Within CCSD(T)//ωB97X-D3(BJ), the MoCl4(NH2)⁻ + Cl dissociation channel of electron attachment to an isolated MoCl5(NH2) molecule (remark: not checked against measurements; some of this molecule's thresholds have a large triples correction) is found to have an Eth (thermochemical, 0 K) of -2.54 eV.
A Nb-for-Hf substitution in monoclinic hafnium dioxide (charge 0, spin 1/2, about C1 symmetry, nucleus: O with 1 Nb at 2.00 Å and 2 Hf at 2.07 to 2.13 Å, 2.0 Å from the atom with the most spin) was studied in r²SCAN on HSE06 geometries (remark: in a test radical the isotropic part was over 25% off the all-electron value), where its isotropic hyperfine parameter a for ¹⁷O equals 0.82 MHz and its anisotropic ¹⁷O hyperfine coupling constant b (A∥ = a + 2b) equals -3.46 MHz.
Within HISS + one-dimensional multiphonon theory with HSE06 coupling, a Ni-for-B substitution in c-boron nitride (N↑ − N↓ equivalent to 2 μB at q = +1 and 3 μB at q = 0) (remark: such values missed their lab check badly, and real capture can be far faster) is found to have a hole capture cross-section σp at 300 K via direct multiphonon emission, defect charge q = 0 before capture of 1.3e-14 cm².
a short-circuited metal-ferroelectric-metal capacitor with (001)-oriented Pca21 Hf0.5Zr0.5O2 and RuAl(110) electrodes (8 cation planes thick, ordered alloy, CsCl-type RuAl strained to fit the film, abrupt single-domain model, polarization counted from cubic fluorite, with 1/2 O removed for each outermost cation at its top interface, at the top electrode) was studied in PBEsol on r²SCAN+rVV10 geometries (remark: the same calculation in r2SCAN+rVV10 missed its lab check; includes any change in the interface's bonding), where its ΔΦB for electrons (P away from electrode − P toward electrode) equals -0.21 eV.
Within optB88-vdW//rev-vdW-DF2, the reaction Si3H8* → SiH3SiH2* + SiH3* on Si-terminated CoSi2(111) precovered with 0.7 iPr-dad per nm² (1.49 nm² cell, iPr-dad: 1,4-diisopropyl-1,4-diazabutadiene) (remark: the same calculation in rev-vdW-DF2 missed its lab check on clean surfaces' barriers) is found to have an activation barrier relative to the adsorbed reactant of 0.95 eV, a reverse activation barrier from the separately adsorbed products of 2.25 eV and a TS energy vs. gas-phase reactant of 0.12 eV.
Within HSE06, a Nb-for-Zr substitution neighboring a missing O atom in monoclinic zirconium oxide (charge +2, spin 1/2, on the O site with 3 Zr at a mean 2.09 Å, about C1 symmetry, nucleus: Nb with 6 O at 1.93 to 2.24 Å, part of the defect and with the most spin) (remark: transition-metal guests' couplings missed their lab check; much of the isotropic part may be the PAW potential's error; the PAW potential put a test molecule's isotropic part far off; the orbital term is left out, and may be large) is found to have an isotropic part of the ⁹³Nb hyperfine tensor of 91.3 MHz.
Within RPBE, an ordered alloy with Ge substituting for 1 of 16 Cu atoms in copper (Cu) (Fm-3m) (Cu15Ge (neutral, Im-3m), loaded in tension along [110] with the transverse and shear stresses relaxed) is found to have a true stress σ at a tensile strain of 8.8% of 3.92 GPa and a true stress σ at a tensile strain of 10% of 3.52 GPa.
gaseous WO2(NEt2)2 (name: bis(diethylamido)dioxotungsten) was studied in G0W0@ωB97X-D3(BJ)//ωB97X-D3(BJ) (remark: not checked against measurements), where its ionisation energy of occupied level 7, counted from the highest, degenerate levels grouped equals 12.4 eV, its ionisation energy of occupied level 8, counted from the highest, degenerate levels grouped equals 12.4 eV, its ionisation energy of occupied level 9, counted from the highest, degenerate levels grouped equals 12.5 eV, its ionisation energy of occupied level 10, counted from the highest, degenerate levels grouped equals 12.8 eV, its ionisation energy of occupied level 11, counted from the highest, degenerate levels grouped equals 13.2 eV and its ionisation energy of occupied level 12, counted from the highest, degenerate levels grouped equals 13.3 eV.
Within rev-vdW-DF2//r²SCAN+rVV10, the reaction Si(tfac)* + Htfac(g) → Si(tfac)2* + H* (on O) (tfac = trifluoroacetylacetonate) at a top Si atom (originally bonded to 4 O) on a-SiO2 carrying 1.4 free OH nm⁻² (1.45 nm² surface cell) (remark: not checked against measurements; a state may be metastable; another Si also takes a fifth neighbour, which the equation doesn't show; one patch of a glass that a learned potential made; the site is in a strained three-membered ring; the surface is metastable, as it has a lower form) is found to have a reaction energy for uptake of the ligand of -0.77 eV.
N_O defect near the interface between amorphous Al2O3 and the amorphous InGaZnO4 beneath it (at a depth of 1.4 Å in amorphous Al2O3 from interface 2, 3-fold coordinated by Al) was studied in HISS (remark: one site in one model; shallow levels aren't counted; includes a wider rearrangement of the stack; a more oxidized form may be more stable; a charge that is stable in HSE06 wasn't tried in r2SCAN), where its thermodynamically stable charge state with EF at the valence band maximum of amorphous InGaZnO4 equals 5 e and its most stable charge state when EF lies at the CBM of a-InGaZnO4 equals -1 e.
a 6-atom gold cluster on oxygen-covered W(110) (1/2 monolayer, three-fold hollows, 2×1) (lowest-energy structure found, unreacted with the surface) was studied in RPBE (remark: the same calculation in r2SCAN+rVV10 missed its lab check; a larger cell may hold a lower, longer shape), where its energy gain per atom on clustering of isolated adatoms (positive if clustering is favorable) equals -0.07 eV, its E_detach (one atom to an isolated adatom) equals -0.25 eV, its per-atom energy with the bulk metal as zero equals 0.15 eV, its Eb/n relative to isolated gas-phase atoms (positive = bound) equals 2.31 eV, its energy to split into supported clusters of 4 and 2 atoms equals -0.48 eV and its energy to split into supported clusters of 3 and 3 atoms equals -0.79 eV.
A C-on-Si antisite neighboring a Cl-for-C substitution in 4H-carborundum (4H polytype, charge +2, spin 1/2, on the hexagonal site of Si and the quasi-cubic site of C, about Cs symmetry, nucleus: Si with 4 C at 1.87 to 1.91 Å, 2.61 Å from the atom with the most spin, mean of 2 alike) was studied in DD-PBE0 on HSE06 geometries, where its atomic spin population (Voronoi partitioning) equals 0.038 electrons.
Within r²SCAN-D4/SMD//B3LYP-D4, H2O2/HF oxidation of the Ge-H bond in the germanium cluster model GeH2(GeH3)-H, in water (microsolvated by 3 additional waters, 1 M etchant with its components preassociated, oxidation in a single step) (remark: this method missed its lab check; B3LYP-D4 and ωB97M-V disagree, so the saddle may be misplaced; ωB97M-V's barriers for Ge and SiGe are far above those from measured etch rates) is found to have a Gibbs free energy barrier at 25 °C (largest rise from the reactants or any preceding minimum) of 84.4 kJ/mol and a log10 of the Eyring rate constant per bond (s⁻¹) at 25 °C and 1 M preassociated etchant of -2.0.
Cl on O's site next to Li on Ga's site in β-Ga2O3 (C2/m) (charge 0, spin 1/2, on the Ga site with 4 O at a mean 1.84 Å and the O site with 3 Ga at a mean 1.91 Å, about C1 symmetry, nucleus: Ga with 4 O at 1.83 to 1.86 Å, 3.22 Å from the atom with the most spin) was studied in PBEsol on HSE06 geometries (remark: the isotropic part lacks core polarization), where its ⁶⁹Ga isotropic hyperfine coupling equals -22.7 MHz and its dipolar hyperfine coupling T(⁶⁹Ga) (A∥ = A_iso + 2T) equals 0.71 MHz.
A Zn atom (bonded to 5 O at 1.97 to 2.48 Å) in amorphous Ga-Zn oxide (Ga:Zn = 1:1) (defect-free, quenched sample 7) was studied in r²SCAN with semicore states (remark: such values missed their lab check; a learned potential made the glass; the sign means little, as η is near 1), where its ⁶⁷Zn quadrupolar coupling constant C_Q equals 14.9 MHz.
Within r2SCAN, an O atom (bonded to 4 In; 2.98 Å from the defect) at an O vacancy holding two H (charge 0; as two H on metals; the missing O was bonded to 3 In; nearest metals In at 2.2 Å, In at 2.3 Å, In at 2.4 Å, In at 3.2 Å and In at 3.2 Å) in glassy In2O3 (remark: not checked against measurements; a learned potential made the glass; with the core hole its sign may differ) is found to have an initial-state chemical shift of the O 1s binding energy from its mean in the defect-free film of 0.04 eV and a defect-induced initial-state shift in the O 1s binding energy of the same atom of 0.03 eV.
gaseous CoCp(CO)(NCMe) (name: (acetonitrile)(carbonyl)(cyclopentadienyl)cobalt) was studied in ωB97M-V//ωB97X-D3(BJ) (remark: not checked against measurements; the double hybrid and the other functionals disagree; a ground state's spin is unsure; the ion may have a lower form; spin-contaminated), where its adiabatic EA with the anion optimized to a complex of weakly interacting fragments equals 0.96 eV.
the reaction Al(iPr-amd)Cl2* → AlCl2* + iPr-amd* on Al/Cu-terminated θ-CuAl2(101) (iPr-amd: N,N'-diisopropylacetamidinate) was studied in harmonic transition-state theory on RPBE//rev-vdW-DF2, where its common logarithm of the rate constant of the back reaction in s⁻¹ per site, at 300 °C and unit coverages equals 1.7 and its log10 of the reactive sticking coefficient at 300 °C equals -24.5.
a Si vacancy near the interface of Si3N4 on Si(111) (4.6 Å into the Si from interface 1, at a site bonded to 4 Si, Fermi level at the VBM of Si, against Si) was studied in r2SCAN (remark: one site in one model; a nearby site is lower; a lower state of another sort isn't counted; not converged with the cell's size; not checked against measurements), where its defect formation energy in charge state -2 equals 5.21 eV.
A Ga atom (bonded to 3 N at 1.96 to 2.01 Å; 1.9 Å from the defect's centre; 1.6 Å into the Al0.25Ga0.75N from the interface at the Ga face (0001) of GaN) at an N vacancy (charge 0; spin moment 1 μB; 1.0 Å into the Al0.25Ga0.75N from the interface at the Ga face (0001) of GaN) in a stack of pseudomorphic Al0.25Ga0.75N/GaN(0001) was studied in r²SCAN ΔSCF on HSE06 geometries (remark: atoms' shifts narrowly missed their lab check; one small model of the interface; the alloy is an ordered stand-in; the mean of any spin-split line; includes this model's interface dipole), where its Ga 2p BE shift (reference: mean line position inside defect-free GaN) equals -0.13 eV.
An O vacancy (charge +1; the missing O was bonded to 2 Ga and 1 Zn; nearest metals Ga at 1.7 Å, Ga at 2.5 Å, Zn at 2.6 Å, Ga at 2.9 Å and Ga at 3.5 Å) in amorphous In-Ga-Zn oxide (In:Ga:Zn = 1:4:1) was studied in HSE06 on r²SCAN geometries (remark: not checked against measurements; a learned potential made the glass; it may ionize in a larger cell; this form is never the stable one in HSE06), where its In, Ga and H hyperfine-induced ESR width (SD of the full spectrum about its centre) equals 141.2 mT, its rms width of the whole ESR spectrum from In, Ga and H hyperfine coupling with the dominant nucleus omitted equals 16.6 mT and its effective fraction of the ~170-atom cell over which the spin is delocalised (participation ratio) equals 0.022.
O at the coincidence interface of Cu(111) with Mo(110) (one solute atom per 1.11 nm², matched at 10:8 surface cells, rotated by 5.3°, Mo strained by 0.3% and -1.7%) was studied in r2SCAN (remark: not checked against measurements; an idealized interface, with no sites tried inside the Mo), where its solute trapping energy at the most stable trap site relative to an interstitial site in bulk Cu, negative if trapped equals -1.61 eV.
Within ωB97M-V/SMD//B3LYP-D4 with no outer waters, the dication [Pb(C2H3N3)2(H2O)3]²⁺ in water (roughly square pyramidal, singlet, ligand bound by 2 ring N, protonated at ring N ×2; ligand, in any protonation state: 1,2,4-triazole) is found to have an intrinsic atomic orbital (IAO) charge of the Pb atom of 1.27 e, a mean intrinsic atomic orbital charge per 1,2,4-triazole ligand of 0.27 e, an IAO group charge averaged over the water ligands of 0.06 e and an IAO partial charge of the most positively charged hydrogen atom of 0.422 e.
Within RPBE ΔSCF on r²SCAN+rVV10 geometries, a C atom (bonded to 3 H and N; one of 4 alike) of intact adsorbed Zr(NEtMe)4 on clean Ir(111) (surface coverage 0.63 nm⁻²) (remark: its lab check passed, but had no case like this) is found to have a binding energy of the C 1s photoemission line (zero at the Fermi level, calibrated using one measured line) of 284.56 eV.